Q: What does DFT-PBEsol give for the band of the bend of OH bonded to Si (mixed with the motion of the slab's own bonds; the 3rd highest in wavenumber of 3 such; one mode per cell) at the reacting site before the step O-H* + SiMe3(NMe2) → O-SiMe2(NMe2)* + CH4 on amorphous SiO2 with 4.1 OH/nm² (cell covering 1.5 square nanometres) (remark: not checked against measurements; one small patch, and a learned potential made the glass; less sure, as it couples to atoms that were held)?
A: The per-cell infrared absorption intensity for light polarized normal to the surface is 14 km/mol.